compound & space group & case & functional & result \\
\hline
monoclinic TaTiAl6 & C2/m & - & GGA-PBE & computed bandgap energy 0.00 eV \\
trigonal TaMo3S4Se4 & P3m1 & (0001) plane strained biaxially by +2% & rev-vdW-DF2 & average volume per atom 20.1 Å³ per atom \\
orthorhombic ordered TiPtGe0.5Si0.5 & Pmn21 & - & SevenNet-0 (machine-learned potential) & average volume per atom 15.5 Å³ per atom \\
hexagonal MoTaSe4 & P-6m2 & - & rev-vdW-DF2 & crystallographic density D_x 7.707 g/cm^3; average nearest-neighbor distance 2.573 Å; cell length a 3.377 Å; c 12.93 Å; ⟨d_NN⟩ (Ta site, 6-fold coordination) 2.592 Å \\
NbPtNi & Imm2 & - & PET-OMat-S (machine-learned potential) & average volume per atom 14.7 Å³ per atom \\
tetragonal Sr2TiVO6 & P4/mmm & - & GGA-PBEsol & near-Fermi-level density of states (DOS, window half-width ≈ 0.2 eV) 0.253 states/eV per atom; spin polarization near the Fermi level 36.05 %; maximum site-projected spin moment 0.375 μB \\
tetragonal LaLuY2O6 & I-42m & - & SevenNet-l3i5 (machine-learned potential) & formation energy -3.18 eV/atom \\
Ba2ZrTiO6 & Pmm2 & - & GGA-PBE & formation energy -3.19 eV/atom \\